Crystal, Symmetry, Method, Result
Re2MnO8, C2/m, r2SCAN+U+rVV10 shifted to the HSE06 gap, n(0) 2.05; ε_∞ 4.20; refractive index n (λ = 589 nm) 2.12; long-wavelength birefringence 0.054; birefringence value (Δn) at λ = 589 nm 0.071; Abbe coefficient 22
UAcCe2S8, Pmmm, r2SCAN shifted to the HSE06 gap, n(0) 3.12; ε_∞ 9.72; refractive index n (λ = 589 nm) 4.20; long-wavelength birefringence 0.101; birefringence value (Δn) at λ = 589 nm 0.233; direct-transition absorption onset at α = 1 × 10⁴ cm⁻¹ 1.44 eV
Sn8Mg3Ba3, Immm, DFT (r2SCAN), mean Ba Bader volume 30.2 Å3; mean Mg Bader volume 11.7 Å3; mean Sn Bader volume 40.5 Å3
V4CuLiO12, C2, r2SCAN shifted to the HSE06 gap, n(0) 2.24; ε_∞ 5.00; refractive index n (λ = 589 nm) 2.53; long-wavelength birefringence 0.153; birefringence value (Δn) at λ = 589 nm 0.242; direct-transition absorption onset at α = 1 × 10⁴ cm⁻¹ 2.26 eV
MoScO4, Pbcn, r2SCAN+U, Néel point 59 K; mean-field estimate of the ordering temperature 97 K; Weiss temperature θ_W 88 K; spin-wave bandwidth 97 meV; spin-wave velocity along the fastest direction 4.4 km/s; lowest magnon velocity 1.6 km/s
ReCuSr2O6, C2/m, r2SCAN shifted to the HSE06 gap, calculated E_onset − E_g 0.00 eV; direct-transition absorption onset at α = 10 × 10⁴ cm⁻¹ 1.22 eV; direct optical absorption coefficient α at λ = 589 nm 11 per μm; η_max of an ideal 0.5 μm thick solar cell (direct transitions only) 31.4 %
Au3GaSb, P21/m, DFT (r2SCAN), spectral width of the hyperbolic regime 0.00 eV; mean imaginary dielectric constant ε₂ due to interband transitions at wavelengths of 800 to 2500 nm 36
Bi2Pd9La, P4/mmm, DFT (r2SCAN), DOS(E_F) 0.40 per eV per atom
TaSc2C2, C2/c, DFT (r2SCAN), B_0 149 GPa
Sn7Ni5, I4mm, DFT (r2SCAN), real part of the dielectric function at 633 nm -0.77; imaginary relative permittivity (2nk) at 633 nm 21
Co4Mn3Cr, I4/mmm, DFT (r2SCAN), ρλ product along the least favorable axis 32.1 ×10⁻¹⁶ Ω m²; spin polarisation of the current 49 %
SnAg2Pd5, I4/mmm, DFT (r2SCAN), real part of the dielectric function at 633 nm -9.6; imaginary relative permittivity (2nk) at 633 nm 20